First-principles data

At the DFT (r2SCAN) level, a Zn atom (neighbours O at 1.92, 1.96, 1.99 and 2.10 Å; nearest metal Zn at 2.77 Å; 4.54 Å from the defect) at an O vacancy with one H 3.4 Å away (charge 0; as H on metal; the missing O was bonded to 1 Ga and 3 Zn; the metals nearest to the vacant site are Ga at 1.6 Å, Zn at 1.9 Å, Zn at 2.4 Å, Zn at 2.5 Å and Zn at 3.3 Å) in a-Ga-Zn-O (cation ratio Ga:Zn = 1:5) (remark: not checked against measurements; a learned potential made the glass; the structure isn't a minimum in HSE06; the isotropic part lacks core polarization; this form is never the stable one in HSE06) shows an A_iso(⁶⁷Zn) of 8.7 MHz, a principal ⁶⁷Zn HFCC (smallest in magnitude) of 7.6 MHz, an intermediate-magnitude principal component of the zinc-67 hyperfine interaction of 8.0 MHz and a zinc-67 principal hyperfine parameter A of largest magnitude of 10.7 MHz.